Computed values

With r2SCAN+rVV10, we obtain for antipolar orthorhombic (Pbca) Hf0.5Zr0.5O2 with Mg on 6.25% of the cation sites and compensating vacancies on 3.12% of the O sites (clamped to the polar phase's (111) plane at -2% biaxial strain, in its own lowest orientation, one quasi-random Hf15Zr15Mg2O62 cell) an average Bader charge of Mg of 1.77 e, an average Bader charge of Hf of 2.72 e, an average Bader charge of Zr of 2.68 e and an average Bader charge of O of -1.36 e.